HSE06 predicts that V_As in ZnAlAsS in R3m, no. 160 (remark: further charges may be stable) has a transition level above valence band (+3/+1) of 0.31 eV, a transition level below conduction band (+3/+1) of 1.96 eV, a transition level above valence band (+1/-1) of 1.26 eV and a transition level below conduction band (+1/-1) of 1.01 eV.
r²SCAN+rVV10 with HSE06 band edges gives H_i in cesium terbium zinc selenide CsTbZnSe3 in Cmcm, no. 63 (remark: 4f levels left out) a transition level above valence band (+1/-1) of 1.70 eV and a transition level below conduction band (+1/-1) of 1.29 eV.
r2SCAN predicts that a (111) slab of barium nickel rhenium oxide Ba2NiReO6 in Fm-3m, no. 225 (terminated by half a plane of Ni over BaO3) has an outer atoms move out from slab middle (Ni) of -0.73 Å.
r2SCAN predicts that a small electron polaron in MgGa2SiAs4 in I-42m, no. 121 (remark: no self-trapped carrier was found) has a trapping energy of 0.00 eV.
HSE06 predicts that a (0001) slab of silver copper oxide AgCu3O2 in R-3m, no. 166 (terminated by O over AgCu3, from the bulk band edges) has an ionization potential of 5.68 eV.
r²SCAN with HSE06 band edges predicts that H_i in silver magnesium tin sulfide Ag2MgSnS4 in P-42m, no. 111 (optimal growth conditions for forming the defect) (remark: further charges may be stable) has a formation energy with Fermi level at valence band top (charge +1) of 0.30 eV and a formation energy with Fermi level at valence band top (charge -1) of 3.30 eV.
r2SCAN predicts that a (100) slab of Zr-Ru-Rh-Al compound ZrRuRhAl in F-43m, no. 216 (terminated by half a plane of RuRh over ZrAl) has a surface energy of 2.51 J/m².
HSE06 predicts that the (100) surface of wurtz-stannite AgCd2GaSe4 in Pmn21 (ending in AgGaSe2 over Se, from the bulk band edges) has an electron affinity of 4.59 eV.
r2SCAN gives the (001) surface of tetragonal LaC2 in I4/mmm (ending in C over La) a surface energy of 0.91 J/m².
r²SCAN with HSE06 band edges gives V_O in BaSrMgSi2O7 in P21, no. 4 (site at 0.24 0.69 0.13, multiplicity 2, Wyckoff letter a) (remark: further charges may be stable) a zero phonon line (electron capture at charge +1) of 3.19 eV, a relaxation energy (electron capture at charge +1) of 1.30 eV, a mean phonon energy (electron capture at charge +1) of 69 meV, a lower bound on the Huang Rhys factor (electron capture at charge +1) of 18.8, a classical barrier to nonradiative capture (electron capture at charge +1) of 0.69 eV and an emission peak if radiative (electron capture at charge +1) of 1.89 eV.
r²SCAN+U predicts that a (10-14) slab of molybdenum fluoride MoF3 in R-3c, no. 167 (terminated by F over MoF, from the bulk band edges) has an ionization potential of 7.49 eV.
r²SCAN with HSE06 band edges gives V_Y in CaFe2O4-type SrY2O4 (4c (0.08, 0.25, 0.39)) (remark: further charges may be stable) a unpaired electrons (charge +1) of 0.00, a unpaired electrons (charge -2) of 1 and a unpaired electrons (charge -3) of 0.00.
r²SCAN+rVV10 gives a configurationally random alloy of SrMg2Sb0.476As1.524 in P-3m1, no. 164 a mean nearest neighbour distances (Mg–Sb) of 2.82 Å and a mean nearest neighbour distances (Mg–As) of 2.69 Å.
r2SCAN gives a (100) slab of A15 Mo3Al (terminated by half a plane of Mo over Mo2Al) an outer atoms move out from slab middle (Mo) of -0.17 Å.
HSE06 predicts that a C_Si-V_O pair in quartz (SiO2) in P3221, no. 154 (remark: some electrons of C_Si–v_O(-3) may be the host's own; C_Si–v_O(-3) may not be converged) has a transition level above valence band (-2/-3) of 7.73 eV and a transition level below conduction band (-2/-3) of 0.05 eV.
r2SCAN gives a (101) slab of Fe-Pd-Pt compound FePd3Pt4 in I4/mmm, no. 139 (terminated by half a plane of Pd over Pt and Fe) a work function of 5.02 eV.